Calculations on a titanium-for-tantalum substitution (Ti_Ta) in AlB2-type tantalum diboride (space group P6/mmm) (1 in 8) with TPSS (remark: doubtful: it includes the strain energy of another functional's geometry) yield a ΔE_sub of -1.5 eV.
With r2SCAN+D3(BJ), we obtain for a free-standing 2D crystal of vanadium(IV) selenide (space group Cmce) (2 layers) a maximum site-projected spin moment of 1.108 Bohr magnetons.
Calculations on an iron-for-rhodium substitution (Fe_Rh) in HfRhCoIn (space group I-4m2) (1 in 8) with r2SCAN (remark: doubtful: the cells may be in different spin or electronic states, so their differences needn't come from the stated change) yield a ΔE_sub of 2.1 eV.
With PBEsol, we obtain for the ScZrTiAl (100) surface (space group P4/nmm) (6.2 Å film) a surface formation energy of 1.7 J/m2.